Simulation summary

Calculations on Bi$_2$O$_2$(BO$_3$) (Cmc2$_1$, #36) with r2SCAN yield a calculated E$_g$ of 0.0 eV.
Calculations on Y$_2$Al$_2$Ge$_3$ (C2/m, #12) with r2SCAN yield a calculated E$_g$ of 0.0 eV.
Calculations on Ag$_2$PbTeSe$_2$ (Cmc2$_1$, #36) with HSE06+D3 (remark: without spin-orbit coupling) yield a calculated E$_g$ of 0.1 eV.
Calculations on aragonite CaCO3 (Pnma) with r2SCAN yield a calculated E$_g$ of 4.9 eV.
With r²SCAN+rVV10, we obtain for AlTi$_4$N$_3$ (P6$_3$/mmc, #194) a calculated E$_g$ of 0.0 eV. Measurements on AlTi4N3 (P63/mmc) find a band gap of 0 eV (a metal, no gap).
Calculations on α-AlF3 (R-3c) (start: r²SCAN) with GW (G₀W₀@r²SCAN) yield a calculated E$_g$ of 13.7 eV. Measurements on AlF3 (R-3c) find a band gap of 11.0 eV (approximate value).
With HSE06, we obtain for rocksalt-derived Mg$_2$NbN$_3$ (C2/m, #12) a calculated E$_g$ of 1.8 eV.
With HSE06, we obtain for Al$_4$SiO$_8$ (C2/m, #12) a calculated E$_g$ of 6.7 eV. Measurements on Al4SiO8 (mullite, Pbam) find a band gap of 7.7 eV (single crystal, electron energy loss).
Calculations on Ba(BF$_4$)F (Pmn2$_1$, #31) with an optimally tuned hybrid with spin-orbit coupling yield a calculated E$_g$ of 13.0 eV.
With HSE06, we obtain for CdSnSbP (Cc, #9) a calculated E$_g$ of 0.6 eV.
Calculations on CuAl3As2Se2 (P-4m2) with DD-r²SCANH with spin-orbit coupling yield a calculated E$_g$ of 2.1 eV.
With HSE06, we obtain for AgCdAlTe$_3$ (I$\bar{4}$2d, #122) a calculated E$_g$ of 1.7 eV.